OsTe2 (Pa-3) | DFT (r2SCAN) | vibrational free energy (50 K) 29 meV/atom | vibrational free energy (100 K) 26 meV/atom | vibrational free energy (200 K) 7 meV/atom | vibrational free energy (298 K) -22 meV/atom | vibrational free energy (600 K) -157 meV/atom | vibrational free energy (1000 K) -394 meV/atom
KCdZn2(BO3)2F (P-31c), temp. 300 K | DFT (r2SCAN) | frequency below which heat is carried (50%) 55 cm-1 | frequency below which heat is carried (90%) 147 cm-1
CaLaCuSeS2 (Cmcm) | DFT (r2SCAN) | static dielectric constant 14.7
Y3VO6 (Cmc21) | r2SCAN+U | calculated non-polar reference's band gap 1.47 eV